According to HSE06 (partly with r2SCAN force constants) + T-matrix and Boltzmann transport, B on the In site (BIn) in ZnInGaO₄ (R3m) (ordered host, q = 0, B relaxes off-site to an interstitial-like position next to a vacancy, n_def = 1 × 10²⁰ cm⁻³, isotropic average) (remark: the same calculation in r2SCAN missed its lab check; the real, disordered material conducts heat much less well) has a κ_L (300 K, boundary MFP 20 nm) of 4.48 W/(m K), a κ_L (300 K, boundary MFP 100 nm) of 7.01 W/(m K) and a κ_L (300 K, boundary MFP 1000 nm) of 11.2 W/(m K). At the transition-state theory on r2SCAN+rVV10 level, the reaction O-H* + Ru(EtCp)(dmpd) → O-Ru(EtCp)* + Hdmpd (Ru(EtCp)(dmpd) = (2,4-dimethylpentadienyl)(ethylcyclopentadienyl)ruthenium) on a-SiO₂ (4.1 OH/nm²) (1.45 nm² surface unit cell, gas-phase pressure of 10 Pa) (remark: this method missed its lab check on sticking probabilities; an approximate top, which may be no true saddle; one patch of a glass that a learned potential made; the product can fall back, so it assumes a further step that takes 1 s; the slab has a lower form) shows a log10 of the net rate per site in s⁻¹ at 150 °C, ignoring competing reactions of -3.7, a log10 of the net rate per site in s⁻¹ at 250 °C, ignoring competing reactions of -3.0, a log10 of the net rate per site in s⁻¹ at 350 °C, ignoring competing reactions of -1.7 and a log10 of the net rate per site in s⁻¹ at 450 °C, ignoring competing reactions of -0.8. At the ωB97X-D3(BJ) level, gaseous Hf(NH2)2(NMe2)⁻ (singlet, anion of: diamido(dimethylamido)hafnium) shows a zero-point energy correction of 3.448 eV. According to transition-state theory on r2SCAN+rVV10, HfCl4 adsorbed on a full inhibitor layer of ethanol (bound by EtOH → C2H5O* + ½ H2; 6.7 per nm²) on clean (110) surface of tungsten (1.48 nm² surface unit cell, gas-phase pressure of 10 Pa) (remark: not checked against measurements; with estimated vibrations) has a log10 of the equilibrium fractional coverage of the molecular (non-dissociated) precursor state at 250 °C, ignoring its reactions of -9.4. According to r2SCAN+rVV10//rev-vdW-DF2, the (100) surface of CuAl2 (I4/mcm) (outer planes as cut: Al2/Al2/Cu2/Al2 at depths of 0.0/1.1/2.1/3.0 Å, axes: 6.0 × 6.0 × 4.9 Å) (remark: not checked against measurements; in this method the crystal is unstable against its neighbouring phases) has a specific surface energy (at mid-range chemical potentials) of 1.41 J/m². According to HSE06 on r2SCAN geometries, an O atom (bonded to 2 Ga and 1 Zn; 3.21 Å from the defect) at interstitial H (charge +1; as a hydroxyl; nearest metals Ga at 2.4 Å, Ga at 2.4 Å, Ga at 2.9 Å, Ga at 3.1 Å and Ga at 3.7 Å) in amorphous Ga-Zn oxide (Ga:Zn = 1:1) (remark: such values missed their lab check; a learned potential made the glass) has a nuclear quadrupole coupling constant C_Q of ¹⁷O of 6.34 MHz. At the r2SCAN+rVV10 level, the reaction [C4H9O3P]H* + MoO2Cl2 → [C4H9O3P]MoOCl2(OH)* at a full inhibitor layer of butylphosphonic acid (bound by BuPO3H2 → PC4H10O3* + ½ H2; 5.9 per nm²) on clean (110) surface of molybdenum (A = 1.54 nm² per cell) shows a Bader partial charge on the reacting H atom in the transition-state structure of 0.60 e and a Bader partial charge on the reacting Mo atom in the transition-state structure of 2.25 e. According to ωB97X-D3(BJ), gaseous RuHCl2⁺ (triplet, cation of: dichlorohydridoruthenium) has a Ru–H distance of 1.535 Å, a ruthenium–chlorine distance (centre to ligand) of 2.093 Å, a θ_Cl-Ru-Cl of 114 deg and an angle subtended at Ru by Cl and H of 91 deg. At the r2SCAN level, an In atom (bonded to 5 O; to 4 O without the defect; 3.73 Å from the defect) at an O vacancy holding one H (charge +1; as H on metal; the missing O was bonded to 4 In; nearest metals In at 2.0 Å, In at 2.1 Å, In at 2.2 Å, In at 2.8 Å and In at 3.7 Å) in In-Ga-Zn oxide (amorphous, 4:1:1 metal atomic ratio) (remark: such values missed their lab check, which had only other elements; a learned potential made the glass) shows a quadrupole coupling constant C_Q of ¹¹⁵In of 208 MHz and a η (EFG) of 0.84. At the r2SCAN level, H_i defect in amorphous In-Zn oxide, cation ratio In:Zn = 1:1 (mean over O[2In+1Zn] environments) (remark: a learned potential made the glass; not checked against measurements) shows an energy offset from the mean O site, q = +1 of -0.24 eV. At the HISS level, O vacancy close to the GaN(0001)/HfO₂ interface (a-HfO₂/GaN(0001) Ga-face, interface 1, 2.5 Å into the a-HfO₂, site bonded to 3 Hf) (remark: one site in one model; one charge is only metastable; a lower structure may be missing; the same calculation in HSE06 missed its lab check) shows an ε(+2/+1) − E_VBM, GaN of 4.12 eV. At the rev-vdW-DF2 on r2SCAN+rVV10 geometries level, one Ne atom in amorphous HfSiO4 (at one cell's bottleneck, in a ring of 4 Hf, 2 Si and 6 O atoms, centred 1.99 Å from the nearest atom of the undisturbed glass, closest contact Ne to O 2.41 Å) (remark: not checked against measurements; a learned potential made the glass) shows a permeation energy barrier ΔE_perm (top of the easiest pathway through the glass, with the free gas as zero) of 0.59 eV and an overall diffusion barrier along the optimal minimum-energy path (MEP) through the glass, referenced to the lowest-energy site of 0.71 eV. At the PBEsol (partly with r2SCAN force constants) + T-matrix and Boltzmann transport level, C on the N site (CN) in w-AlN (charge state -1, free-carrier scattering neglected, defect concentration 1 × 10²⁰ cm⁻³, directionally averaged) (remark: the same calculation in r2SCAN missed its lab check on dopants that give free carriers; the change in the bonds probably reaches beyond the atoms calculated) shows a lattice thermal conductivity κ_L at 300 K in the mass-only approximation for defect scattering of 312 W/(m K). At the rev-vdW-DF2 level, cyclo[CH2CH2CH2CH2CH] adsorbed on Ni(111) shows a d(C_ads–Ni_surf), shortest of 2.10 Å, a longest C–C bond in the adsorbed species of 1.55 Å and a longest C-H bond length in the adsorbate of 1.15 Å. According to LDA, the 8-formula-unit perovskite SrTiO₃ cell containing 2 Nb in place of Ti and 1 vacant Sr site (most favorable arrangement found, cell and ions relaxed, space group P2, referred to pseudo-cubic axes a ≤ b ≤ c) (remark: not checked against measurements) has an a-axis length of 3.847 Å, a lattice parameter b of 3.856 Å, a c-axis lattice constant of 3.909 Å, a V_cell/Z of 58.00 Å³, an average M–X–M angle between connected octahedra of 168.8 deg and a largest departure of a unit-cell angle from 90° of 0.2 deg. At the ωB97M-V/C-PCM//B3LYP-D4 level, the aqueous cleavage of the Sn-O bond of Sn(OH)3-OZn(OH)(H2O)2 (a cluster model of an oxide of In, Ga, Zn or Sn, such as IGZO or ITO) by HF with H3O⁺ (3 more waters included explicitly, 1 mol dm⁻³ etchant with its components already associated, metal first takes up the new ligand) (remark: this method missed its lab check; includes the metal's uptake of water; the metal may hold too few waters; forms with a further bridge, which can be much lower, were left out) shows a reactant-complex free energy at 25 °C, referenced to the free reactants of -153.0 kJ mol⁻¹, a ΔG‡(TS1) vs. separated reactants (Sn–F formation, 25 °C) of -137.7 kJ mol⁻¹, a Gibbs free energy of the first intermediate (bond intact, new non-water ligand on the metal) relative to the separated reactants at 25 °C of -202.9 kJ mol⁻¹, a Gibbs free energy change from the isolated reactants to the second transition state (involving 2 H transfers) at 25 °C of -156.7 kJ mol⁻¹, a ΔG(separated reactants → Int2) at 25 °C, with the bond still intact and a new ligand other than water on the metal of -162.6 kJ mol⁻¹ and a relative free energy of the product complex (PC) at 25 °C, with the sum of the isolated reactants set to zero of -175.6 kJ mol⁻¹. At the transition-state theory on HSE06-D3(BJ)//r2SCAN+rVV10 level, the reaction [C4H10Si]H* + MoCl5 → [C4H10Si]MoCl4* + HCl at a full inhibitor layer of butylsilane (bound by SiH3(nBu) + H* → SiC4H11* + H2; 2.7 per nm²), less one molecule per cell, on a-Al₂O₃ (7.2 OH/nm²) (1.11 nm² surface unit cell, gas-phase pressure of 10 Pa) (remark: not checked against measurements; one patch of a glass that a learned potential made; the slab has a lower form; with estimated vibrations) shows a log10 of the net rate per site in s⁻¹ at 250 °C, ignoring competing reactions of 3.1, a log10 of the net rate per site in s⁻¹ at 400 °C, ignoring competing reactions of 2.4 and a log10 of the net rate per site in s⁻¹ at 550 °C, ignoring competing reactions of 1.9. At the PBE0-D3(BJ) level, the gas-phase reaction Si2Cl6 + NH3 → Si(SiCl3)Cl2(NH2) + HCl shows a magnitude of the imaginary frequency at the transition state of 120 cm^-1, a r‡(N···H), breaking of 1.171 Å, a r‡(Si···Cl), breaking of 3.149 Å, a Cl···H separation in the TS structure for the nascent bond of 1.663 Å and a Si···N separation in the TS structure for the nascent bond of 1.812 Å. At the LAK + defect scattering theory level, a W-on-Si antisite defect (WSi) in W₅Si₃ (I4/mcm) (Wyckoff position 8h, occupied by Si) (remark: not checked against measurements; spin-orbit coupling would change it) shows a Tr(Δρ_0)/(3c) (c → 0) of 53.9 μΩ cm per at.%. According to r2SCAN+rVV10, the band of the Si-B stretch of BH2 bonded to Si (mixed with the motion of the slab's own bonds; one mode per cell) at the reacting site after the step BH3(g) → BH2* + H* (at the two atoms of one dimer (bare Si and bare Si)) on clean 2×1-reconstructed Si(001) surface (in-plane cell area of 2.4 nm²) (remark: the product may have lower forms) has a harmonic normal-mode frequency of 696 cm^-1 and a harmonic wavenumber with deuterium substituted for hydrogen of 641 cm^-1. According to RPBE-D3//r2SCAN+rVV10, BuNH2 adsorbed on amorphous HfO2 with 6.7 OH per nm² (coverage 0.84 per nm², intact) (remark: not checked against measurements; one small patch, and a learned potential made the glass) has an adsorption energy (negative if bound) of -1.38 eV. According to ωB97M-V/SMD//B3LYP-D4, aqueous-phase silicon–nitrogen bond hydrolysis assisted by H₂SO₄ in silicon nitride modeled as the Si(OH)₃-N(SiH₃)₂ cluster (microsolvated by 3 additional H2O, c(preassociated etchant) = 1 mol/L, associative path) (remark: this method missed its lab check) has an E_elec(RC) rel. to isolated reactants of -54.9 kJ mol⁻¹, a TS1 electronic energy relative to the free reactants (Si-O bond forms) of -19.7 kJ mol⁻¹, a relative electronic energy of the first intermediate (adduct, separated reactants = 0) of -38.8 kJ mol⁻¹, an electronic energy of TS2 (H transfer) relative to the separated reactants of -22.0 kJ mol⁻¹, a ΔE_elec of INT2 (adduct) vs. separated reactants of -30.0 kJ mol⁻¹ and an electronic energy ΔE of the third TS (rupture of the Si–N bond) measured from the isolated reactants of -25.8 kJ mol⁻¹. According to LAK on r2SCAN geometries, an O atom (bonded to 1 Ga and 2 Zn; to 1 In, 1 Ga and 2 Zn without the defect; 3.74 Å from the defect) at interstitial H (charge -1; as a hydroxyl; nearest metals Ga at 2.4 Å, Zn at 2.6 Å, In at 2.7 Å, In at 2.7 Å and Zn at 3.0 Å) in In-Ga-Zn oxide (amorphous, 1:3:6 metal atomic ratio) (remark: such values missed their lab check; a learned potential made the glass; metals trap two of the electrons, and in HSE06 such forms are almost never as stable as charge +1) has a nuclear quadrupole coupling constant C_Q of ¹⁷O of 4.83 MHz. At the LAK on r2SCAN geometries level, an O atom (bonded to 1 In and 3 Zn; 2.99 Å from the defect) at an O vacancy (charge 0; the missing O was bonded to 2 In and 2 Zn; nearest metals Zn at 2.1 Å, In at 2.3 Å, Zn at 2.3 Å, In at 2.5 Å and Zn at 2.9 Å) in amorphous In-Ga-Zn oxide (In:Ga:Zn = 5:1:6) (remark: such values missed their lab check; a learned potential made the glass; it may ionize in a larger cell; the sign means little, as η is near 1) shows a nuclear quadrupole coupling constant C_Q of ¹⁷O of -2.20 MHz.